First-principles data

Within r2SCAN+U, BaCuHg2F8 (P-1) is found to have a nearest neighbours (Cu–F) of 1.87 Å, a nearest neighbours (Hg–F) of 2.28 Å and a nearest neighbours (Ba–F) of 2.55 Å. cubic Nb<sub>6</sub>RuAl (Pm-3, cubic) was studied in r²SCAN, where its interband ε2 (3 eV) equals 20 and its interband ε2 (5 eV) equals 11.